Calculated properties

At the r²SCAN level, NaCaAs [F-43m] shows a Debye mean of the sound speeds of 3.25 km/s, a highest sound speed in any direction of 5.12 km/s, a lowest sound speed in any direction of 2.81 km/s, an acoustic impedance of a polycrystal of 13.8 MRayl and a least lattice thermal conductivity at 300 K by Cahill's model of 0.62 W/(m K). At the r2SCAN+rVV10 level, LiRh [Pnma] shows a density of 6.75 g/cm³, a cohesive energy of 3.74 eV/atom and a states at Fermi level of 0.625 per eV per atom. According to PBEsol, Nd3Gd(BO3)4 [Pm] has a mean linear thermal expansion at 300 K in the full quasi-harmonic approximation by PBEsol of 15.9 10⁻⁶/K and a share of the positive part of the expansion at 300 K that modes with a negative Grüneisen parameter cancel, by PBEsol of 0.0 %. According to G₀W₀@r2SCAN (with r2SCAN's spin-orbit coupling added), CsSnAs3O6 [R3] has a calculated least direct gap by G0W0 with spin-orbit coupling of 5.55 eV and a calculated excess of the least direct gap over the band gap by G0W0 with spin-orbit coupling of 0.05 eV.